Simulation summary

[DFT (r2SCAN)] CaUPt₂Ge₂ (Pmn2₁, orthorhombic), (021) slab: surface energy = 1.24 J/m2
[DFT (r2SCAN)] VFe₄Co (P3m1, trigonal), (112̄0) slab: surface energy = 2.55 J/m2